Simulation summary

Within r2SCAN+rVV10, La4BiO4Br (C2/m) is found to have a calculated least direct gap of 0.52 eV.
CsZnAs (Cmcm) was studied in DFT-HSE06, where its calculated least direct gap equals 1.73 eV.
Within DFT-r2SCAN, NaTmF4 (P4/nbm) (remark: 4f levels left out) is found to have a calculated least direct gap of 7.81 eV.
Within DFT-HSE06, CsNaP2S6 (C2) is found to have a calculated least direct gap of 3.74 eV.
Ba2OSe (R-3m) was studied in DFT-HSE06, where its calculated least direct gap equals 2.89 eV.
Ge3N4 (germanium(IV) nitride) (P-43m) was studied in DFT-HSE06, where its calculated least direct gap equals 3.16 eV.
Na3MgNbO5 (P-1) was studied in DFT-HSE06, where its calculated least direct gap equals 5.12 eV.
Na3GdH6 (P21/c) was studied in r2SCAN+rVV10, where its calculated least direct gap equals 2.08 eV.
Rb2MnVF6 (P-6m2) was studied in r2SCAN+U, where its calculated least direct gap equals 2.64 eV.
Rb2LiAlF6 (P4/mmm) was studied in r2SCAN0, where its calculated least direct gap equals 9.08 eV, its density equals 3.90 g/cm³ and its energy above competing phases equals 115 meV/atom.
Within DFT-r2SCAN, Si2O4N (Cm) is found to have a calculated least direct gap of 6.27 eV.
Gd4N3H2F (R3m) was studied in DFT-r2SCAN, where its calculated least direct gap equals 1.85 eV.
Rb2NaCoF6 (Fm-3m) was studied in r2SCAN+U, where its calculated least direct gap equals 2.48 eV.
Ho5O5Br3Cl2 (P4/nmm) was studied in DFT-HSE06 (remark: 4f levels left out), where its calculated least direct gap equals 5.66 eV.
Within DFT-r2SCAN, ScRhF6 (R-3) is found to have a calculated least direct gap of 2.43 eV.
Within DFT-r2SCAN, NiFe2VO6 (R32) is found to have a calculated least direct gap of 0.26 eV.
MnFeO3 (Cc) was studied in r2SCAN+U, where its calculated least direct gap equals 1.45 eV.
Within DFT-HSE06, LiCuSe (Pnma) is found to have a calculated least direct gap of 2.10 eV.
VNiGa (F-43m) was studied in DFT-HSE06, where its calculated least direct gap equals 0.52 eV.
Within DFT-HSE06, Ag2LaAlS4 (I-42m) is found to have a calculated least direct gap of 1.50 eV.
Within DFT-HSE06, BaGaSnH (P3m1) is found to have a calculated least direct gap of 0.81 eV.
Rb2HfF6 (rubidium hexafluorohafnate) (I4/m) was studied in PBE0, where its calculated least direct gap equals 9.56 eV, its density equals 3.64 g/cm³ and its energy above competing phases equals 21 meV/atom.
Within DFT-HSE06, Li2(BF4)F (I41/amd) is found to have a calculated least direct gap of 10.18 eV.
Within HSEsol, Ag2PdCl6 (Fm-3m) is found to have a calculated least direct gap of 1.88 eV, a density of 4.49 g/cm³ and an energy above competing phases of 170 meV/atom.